First-principles data

| Compound | System | Functional | Result |
|---|---|---|---|
| C/CoAl(110) (Al/Co termination, I precoverage 3.3 nm⁻²) | 0.91 nm² cell | rev-vdW-DF2 | net Bader charge on the adsorbate -1.63 e; work function change on adsorption -0.09 eV; highest harmonic wavenumber of the adsorbate 852 cm-1 |
| layered hexagonal (held flat) GaN with Ca on 16.7% of the cation sites and Zr on 16.7% of the cation sites | clamped to the wurtzite phase's (0001) plane at +2% biaxial strain, one quasi-random Ga32Ca8Zr8N48 cell | r²SCAN+rVV10 | mean Bader charge of Ga 1.65 e; mean Bader charge of Ca 1.42 e; mean Bader charge of Zr 2.30 e; mean Bader charge of N -1.72 e |